1. SiOCH model surface of methylated a-SiO$_{2}$ (2.8 Si-CH$_{3}$/nm², 1.4 OH/nm²), reaction C4H12NSi* + H2 → C4H13NSi + H* at a full inhibitor layer of bis(dimethylamino)dimethylsilane (bound by SiMe2(NMe2)2 + H* → SiC4H12N* + C2H7N; 0.7 per nm²), 1.45 nm² cell, gas at 10 Pa: transition-state theory on r²SCAN+rVV10 (remark: this method missed its lab check on layers' densities and losses; one patch of a glass that a learned potential made; the slab may have a lower form) log10 of the rate constant of desorption of the gaseous product in s⁻¹ (250 °C) 12.9, log10 of the reaction probability per collision (250 °C) -27.7
2. a-Al$_{2}$O$_{3}$ (7.2 OH/nm²), reaction C6H13S* + H* → HexSH at a full inhibitor layer of hexanethiol (bound by HexSH + OH* → C6H13S* + H2O; 4.5 per nm²), 1.11 nm² cell: transition-state theory on r²SCAN+rVV10 (remark: this method missed its lab check on layers' densities and losses; one patch of a glass that a learned potential made; the slab has a lower form) log10 of the rate constant of desorption of the gaseous product in s⁻¹ (250 °C) 6.5
3. non-crystalline Si$_{3}$N$_{4}$ with 4.3 surface NH$_{2}$ and 4.3 surface NH per square nanometer, reaction C3H4F3S* → C3H3F3 + S* + H* at a full inhibitor layer of CF3C2H4SH (bound by CF3C2H4SH + NH2* → C3H4SF3* + NH3; 3.4 per nm²), 1.16 nm² cell: transition-state theory on r²SCAN+rVV10 (remark: this method missed its lab check on layers' densities and losses; its edge-sharing tetrahedra may be unusually reactive; one patch of a glass that a learned potential made; the slab has a lower form) log10 of the rate constant of desorption of the gaseous product in s⁻¹ (250 °C) 12.3